First-principles data

| Crystal | Symmetry | Case | Theory | Remark | Substitution energy [eV] |
|---|---|---|---|---|---|
| Mg3Zn5O8 | R3m | Ca substituting for Mg (site 3 of 3), 1 in 9 | r2SCAN | - | 0.16 |
| Ca2BeN2 | I4/mmm | C_N, 1 out of 10 | PBEsol | - | 4.04 |
| K₅AuP₂ | P6₃/mmc | Rb dopant on a K site (next to 7 K and 4 P), 1 in 30 | PBEsol | - | 0.06 |
| silver indium ditelluride | I-42d | Cd_In, 1 out of 8 | r2SCAN+rVV10 | doubtful | 0.48 |
| SrZnF4 | C2/c | Lu_Sr, 1 out of 4 | MACE-MPA-0 (machine-learned potential) | - | -0.79 |
| Ta2Cr2O11 | R-3m | H substituting for O (site 3 of 3), 1 in 22 | vdW-DF-C09 | doubtful: it includes the strain energy of another functional's geometry | 3.26 |
| Hf2Ge | I4/mcm | Mg_Ge, 1 out of 8 | MACE-MPA-0 (machine-learned potential) | - | 2.85 |
| Sr2CdAsSb | Cmc21 | Se_Sb, 1 out of 6 | PBEsol | doubtful | -0.77 |
| Sc5Ru4Rh | P4/mmm | Zr_Sc (site 2 of 3), 1 out of 20 | SevenNet-0 (machine-learned potential) | - | -0.32 |
| Ti2VCN2 | I4/mmm | Ni_V, 1 out of 5 | PBEsol | - | 3.43 |
| In3Al2N3P2 | Cm | Pb substituting for In (site 2 of 3), 1 in 9 | PET-OMat-S (machine-learned potential) | - | 1.54 |
| Ga2AlBN4 | P-42m | Ge_B, 1 out of 4 | PET-OMAD-S (machine-learned potential) | - | 1.05 |
| Pd4Zn2SnGe | P4/mmm | Ni_Zn (8-fold site), 1 out of 8 | r2SCAN | - | 0.75 |
| KFeTi2O6 | C2/c | F substituting for O (site 3 of 3), 1 in 24 | PBEsol | not the ground state | -0.65 |
| L21 Co2MnGa | - | Zn_Mn, 1 out of 8 | r2SCAN | - | 0.74 |
| Cd5S3Se2 | C2 | Ag_Cd (site 1 of 3), 1 out of 15 | PET-OMat-S+D3(BJ) (machine-learned potential) | - | 1.58 |